DFT results

Crystal & Space group & Case & Functional & Remark & ΔE relative to the R3m configuration [meV per atom] \\
\hline
GaAlAs$_{2}$ & Ima2 & - & GFN1-xTB (tight binding) & - & -2.460 \\
Al$_{2}$NP & Ima2 & - & revPBE+D3(BJ) & doubtful: it includes the strain energy of another functional's geometry & -29.58 \\
InGaSb$_{2}$ & F$\bar{4}$3m & - & WC & - & 0.102 \\
CdHgS$_{2}$ & F$\bar{4}$3m & - & HSE06+D3(BJ) & doubtful: it includes the strain energy of another functional's geometry & 0.004 \\
Cs2CdSeSO6 & R-3m & R-3m order with 0% unlike pairs & MACE-MPA-0+D3(BJ) (machine-learned potential) & - & -0.397 \\
TiSiC$_{2}$ & Cm & Pm order with 50% unlike pairs & PBE & doubtful: it includes the strain energy of another functional's geometry & -0.019 \\
CaMgOS & Pm & Pm order with 67% unlike pairs & MACE-MPA-0+D3(BJ) (machine-learned potential) & doubtful: the cells may differ in a second way, such as a distortion that only some of them made, so their differences needn't come from the stated change & 30.45 \\
Ga2PSb & F-43m & - & r2SCAN & - & 0.109 \\
Y$_{3}$Sc$_{4}$N$_{7}$ & R$\bar{3}$m & R-3m order with 14% unlike pairs & HSEsol & doubtful: it includes the strain energy of another functional's geometry & 1.685 \\
LiGaSe2 & P-4m2 & Pm order with 67% unlike pairs & revPBE+D3(BJ) & - & -82.06 \\
MoSiC$_{2}$ & Pm & Pm order with 50% unlike pairs & PET-OMAD-S (machine-learned potential) & - & -2.205 \\
GaB3SbAs3 & Ima2 & - & PBEsol & - & 11.31 \\
Ge$_{4}$SeS$_{3}$ & Pm & - & vdW-DF2 & doubtful: it includes the strain energy of another functional's geometry & 2.166 \\
GaAlP2 & Ima2 & - & MACE-MPA-0 (machine-learned potential) & - & -0.762 \\
PbSnSTe & P2$_{1}$/m & - & WC & doubtful: it includes the strain energy of another functional's geometry & -0.482 \\
Zn$_{2}$SSe & P$\bar{4}$m2 & - & Stillinger-Weber (force field) & - & -1.908 \\
SbAs & C2 & - & PBEsol & - & 57.96 \\
TaSSe & P2$_{1}$/m & - & MACE-MPA-0 (machine-learned potential) & doubtful: it includes the strain energy of another functional's geometry & -13.01 \\
Al$_{2}$PAs & F$\bar{4}$3m & - & r2SCAN & doubtful: it includes the strain energy of another functional's geometry & -0.006 \\
Sc$_{4}$In$_{3}$N$_{7}$ & R$\bar{3}$m & R-3m order with 14% unlike pairs & PET-OMAD-S (machine-learned potential) & - & -8.312 \\
GaAl$_{3}$As$_{3}$Sb & Ima2 & - & vdW-DF-cx & doubtful: it includes the strain energy of another functional's geometry & 2.843 \\
B2NP & R3m & Pm order with 50% unlike pairs & revPBE & doubtful: it includes the strain energy of another functional's geometry & -0.005 \\